Calculations on the (10-10) facet of hexagonal PbSe (space group P63/mmc, hexagonal) (film 7.3 angstroms in thickness) with HSE yield a calculated E_g (direct) of 1.069 eV. In experiments on bulk PbSe (rocksalt, Fm-3m), the smallest direct gap is 0.29 eV (300 K).